{"compound": "MgO", "system": "S_O, charge +1, spin 1/2, about D2h symmetry, nucleus: S with 6 Mg at 2.31 to 2.33 Å, part of the defect and with the most spin", "method": "r2SCAN on HSE06 geometries", "remark": "the isotropic part lacks core polarization", "A_iso(³³S) [MHz]": 24.1, "anisotropic ³³S hyperfine parameter b (A∥ = a + 2b) [MHz]": 44.3}
{"compound": "monoclinic HfO2", "space_group": "P2_1/c", "system": "nearest-neighbor Mg_Hf–S_O pair, charge -1, spin 1/2, on the O site with 3 Hf at a mean 2.08 Å, about C1 symmetry, nucleus: S with 1 O at 2.31 Å, 1 Mg at 2.36 Å and 3 Hf at 2.47 to 2.88 Å, part of the defect and with the most spin", "method": "PBEsol on HSE06 geometries", "remark": "this charge is never the stable one; the isotropic part lacks core polarization", "A_iso(³³S) [MHz]": 59.4, "anisotropic ³³S hyperfine parameter b (A∥ = a + 2b) [MHz]": 46.4}
{"compound": "α-quartz SiO2", "space_group": "P3221", "system": "C on O's site next to S on O's site, charge +1, spin 1/2, about C1 symmetry, nucleus: S with 1 C at 1.76 Å and 2 Si at 2.18 to 2.27 Å, part of the defect, 1.76 Å from the atom with the most spin", "method": "DD-PBE0 on HSE06 geometries", "remark": "the isotropic part lacks core polarization", "A_iso(³³S) [MHz]": 25.6, "anisotropic ³³S hyperfine parameter b (A∥ = a + 2b) [MHz]": 8.52}
{"compound": "β-Ga2O3", "system": "nearest-neighbor Be_Ga–S_O pair, charge 0, spin 1/2, on the Ga site with 4 O at a mean 1.84 Å and the O site with 3 Ga at a mean 1.91 Å, about Cs symmetry, nucleus: S with 1 Be at 2.17 Å and 2 Ga at 2.32 Å, part of the defect and with the most spin", "method": "DD-PBE0 on HSE06 geometries", "remark": "this charge is never the stable one; the isotropic part lacks core polarization", "A_iso(³³S) [MHz]": 18.7, "anisotropic ³³S hyperfine parameter b (A∥ = a + 2b) [MHz]": 75.9}